Computed values

crystal & system & functional & remark & result \\
\hline
W (110), bare & reaction Ru(EtCp)2 → C14H17Ru* + H* (by C-H scission; Ru(EtCp)2 = bis(ethylcyclopentadienyl)ruthenium) at a full inhibitor layer of butanethiol (bound by BuSH → C4H9S* + ½ H2; 6.1 per nm²), 1.48 nm² periodic slab model & optB88-vdW//r2SCAN+rVV10 & not checked against measurements; from a constrained structure, not a true saddle & transition-state energy (relative to the separated reactants) 5.61 eV; activation barrier (from the adsorbed state) 6.22 eV; shift of the transition-state energy by the inhibitor (inhibited less uninhibited surface, each at its best site) 8.73 eV \\
clean TiN(100) & reaction [C6H13BO2]* + Ru(tmm)(CO)3 → [C6H13BO2]Ru(tmm)(CO)2* + CO (Ru(tmm)(CO)3 = tricarbonyl(trimethylenemethane)ruthenium) at a full inhibitor layer of pinacolborane (bound by HBpin → HBpin*; 2.2 per nm²), less one molecule per cell,, 1.78 nm² periodic slab model & r2SCAN+rVV10 & not checked against measurements; from a constrained structure, not a true saddle; its electronic state is in doubt & transition-state energy (relative to the separated reactants) 1.43 eV; activation barrier (from the adsorbed state) 2.62 eV \\
Rh (111), bare & reaction Ru(EtCp)2 → C14H17Ru* + H* (by C-H scission; Ru(EtCp)2 = bis(ethylcyclopentadienyl)ruthenium) at a full inhibitor layer of butanethiol (bound by BuSH → C4H9S* + ½ H2; 7.0 per nm²), less one molecule per cell,, 0.99 nm² periodic slab model & rev-vdW-DF2//r2SCAN+rVV10 & not checked against measurements; a higher saddle may lie on the way; its electronic state is in doubt; r2SCAN+rVV10's magnetism here may be an artefact; the reference layer relaxed to a lower form & transition-state energy (relative to the separated reactants) 3.35 eV; activation barrier (from the adsorbed state) 3.98 eV; shift of the transition-state energy by the inhibitor (inhibited less uninhibited surface, each at its best site) 4.78 eV \\
a-HfO₂ (6.7 OH/nm²) & reaction Hf(NMe2)4 → HfC8H24N4(H)* (in which the surface's O-H bond parts, with what it took from the surface in brackets; Hf(NMe2)4 = tetrakis(dimethylamido)hafnium) at a full inhibitor layer of phenylphosphonic acid (bound by PhPO3H2 + OH* → PC6H5O3* + H* + H2O; 3.3 per nm²), 1.19 nm² periodic slab model & r2SCAN+rVV10 & not checked against measurements; one patch of a glass that a learned potential made & transition-state energy (relative to the separated reactants) 0.19 eV; activation barrier (from the adsorbed state) 1.21 eV; reaction energy (from the separated reactants to the adsorbed products) -0.49 eV \\
Pt (111), bare & reaction [C5H4N]* + MoCl5 → Cl* + [C5H4N]MoCl4* at a full inhibitor layer of pyridine (bound by pyridine → C5H4N* + ½ H2; 4.2 per nm²), 1.67 nm² periodic slab model & rev-vdW-DF2//r2SCAN+rVV10 & not checked against measurements; from a constrained structure, not a true saddle & transition-state energy (relative to the separated reactants) -0.16 eV \\
a-SiO₂ (4.1 OH/nm²) & reaction [C8H18O3P]* + Mo(CO)6 → [C8H18O3P]Mo(CO)5* + CO at a full inhibitor layer of octylphosphonic acid (bound by OctPO3H2 + OH* → PC8H18O3* + H2O; 4.1 per nm²), 1.45 nm² periodic slab model & r2SCAN+rVV10 & not checked against measurements; a higher saddle may lie on the way; one patch of a glass that a learned potential made; the slab has a lower form & transition-state energy (relative to the separated reactants) 2.70 eV; activation barrier (from the adsorbed state) 3.21 eV \\
amorphous WO3 with 4.1 OH per nm² (a model of tungsten's native oxide) & reaction MoCl5 → MoCl4* + Cl* at a full inhibitor layer of acetic acid (bound by AcOH + OH* → C2H3O2* + H2O; 3.4 per nm²), 1.46 nm² cell & rev-vdW-DF2//r2SCAN+rVV10 & not checked against measurements; one patch of a glass that a learned potential made & transition-state energy (relative to the separated reactants) -0.46 eV; activation barrier (from the adsorbed state) 0.51 eV; shift of the transition-state energy by the inhibitor (inhibited less uninhibited surface, each at its best site) 0.09 eV; reaction energy (from the separated reactants to the adsorbed products) -1.15 eV \\
Co (0001), bare & reaction Hf(NMe2)4 → C8H23HfN4* + H* (by C-H scission; Hf(NMe2)4 = tetrakis(dimethylamido)hafnium) at a full inhibitor layer of butanal (bound by butanal → C4H7O* + ½ H2; 6.1 per nm²), 1.47 nm² periodic slab model & optB88-vdW//r2SCAN+rVV10 & not checked against measurements; a structure isn't fully relaxed; from a constrained structure, not a true saddle; the inhibitors move aside, over an unknown barrier & transition-state energy (relative to the separated reactants) 4.49 eV; activation barrier (from the adsorbed state) 5.27 eV \\
Cu (111), bare & reaction [C4H9S]* + RuCpEt(CO)2 → Et* + [C4H9S]Ru(C5H5)(CO)2 (RuCpEt(CO)2 = dicarbonyl(cyclopentadienyl)(ethyl)ruthenium) at a full inhibitor layer of butanethiol (bound by BuSH → C4H9S* + ½ H2; 6.1 per nm²), less one molecule per cell,, 1.48 nm² periodic slab model & rev-vdW-DF2//r2SCAN+rVV10 & not checked against measurements; from a constrained structure, not a true saddle & transition-state energy (relative to the separated reactants) 4.08 eV; activation barrier (from the adsorbed state) 4.54 eV \\
Ru (0001), bare & reaction Ir(acac)3 → C15H20IrO6* + H* (by C-H scission; Ir(acac)3 = tris(acetylacetonato)iridium) at a full inhibitor layer of (dimethylamino)trimethylsilane (bound by SiMe3(NMe2) → SiC5H14N* + ½ H2; 1.9 per nm²), less one molecule per cell,, 1.57 nm² periodic slab model & rev-vdW-DF2//r2SCAN+rVV10 & not checked against measurements & transition-state energy (relative to the separated reactants) -0.76 eV; activation barrier (from the adsorbed state) 0.05 eV; shift of the transition-state energy by the inhibitor (inhibited less uninhibited surface, each at its best site) 1.69 eV; reaction energy (from the separated reactants to the adsorbed products) -1.15 eV \\
amorphous Si3N4 with 4.3 NH2 and 4.3 NH per nm² & reaction N-[C6H12BO2]* + HfCl4 → N-HfCl3* + [C6H12BO2]Cl at a full inhibitor layer of pinacolborane (bound by HBpin + H* → BC6H12O2* + H2; 1.7 per nm²), less one molecule per cell,, 1.16 nm² cell & rev-vdW-DF2//r2SCAN+rVV10 & not checked against measurements; its edge-sharing tetrahedra may be unusually reactive; one patch of a glass that a learned potential made; the slab has a lower form & transition-state energy (relative to the separated reactants) 0.53 eV; activation barrier (from the adsorbed state) 2.32 eV; reaction energy (from the separated reactants to the adsorbed products) -0.27 eV; reaction energy (from the separated reactants to the separated products) 0.38 eV \\
Mo native oxide, modeled as a-MoO₃ with 4.1 OH/nm² & reaction Ru(EtCp)2 → C14H17Ru* + H* (by C-H scission; Ru(EtCp)2 = bis(ethylcyclopentadienyl)ruthenium) at a full inhibitor layer of bis(dimethylamino)dimethylsilane (bound by SiMe2(NMe2)2 + H* → SiC4H12N* + C2H7N; 2.0 per nm²), 1.46 nm² periodic slab model & rev-vdW-DF2//r2SCAN+rVV10 & not checked against measurements; a structure isn't fully relaxed; from a constrained structure, not a true saddle; one patch of a glass that a learned potential made & transition-state energy (relative to the separated reactants) 1.12 eV; activation barrier (from the adsorbed state) 1.80 eV; shift of the transition-state energy by the inhibitor (inhibited less uninhibited surface, each at its best site) 0.86 eV \\
native oxide of Co metal (wurtzite CoO(0001) model, 5.7 bridging OH groups per nm²) & reaction O-H* + Ru(tmm)(CO)3 → O-Ru(CO)3(tmm·H)* (Ru(tmm)(CO)3 = tricarbonyl(trimethylenemethane)ruthenium) at a full inhibitor layer of aniline (bound by aniline + OH* → C6H6N* + H2O; 3.6 per nm²), less one molecule per cell,, 1.40 nm² periodic slab model & r2SCAN+rVV10 & not checked against measurements; a higher saddle may lie on the way; an unconfirmed saddle & transition-state energy (relative to the separated reactants) 0.37 eV; activation barrier (from the adsorbed state) 1.06 eV; shift of the transition-state energy by the inhibitor (inhibited less uninhibited surface, each at its best site) 0.17 eV \\
amorphous Al2O3 with 7.2 OH per nm² & reaction O-H* + InMe3 → O-InMe2* + CH4 (InMe3 = trimethylindium) at a full inhibitor layer of (dimethylamino)trimethylsilane (bound by SiMe3(NMe2) + H* → SiC3H9* + C2H7N; 2.7 per nm²), 1.11 nm² cell & rev-vdW-DF2//r2SCAN+rVV10 & not checked against measurements; from a constrained structure, not a true saddle; one patch of a glass that a learned potential made; the slab has a lower form & transition-state energy (relative to the separated reactants) 0.63 eV; activation barrier (from the adsorbed state) 1.23 eV; shift of the transition-state energy by the inhibitor (inhibited less uninhibited surface, each at its best site) 1.32 eV \\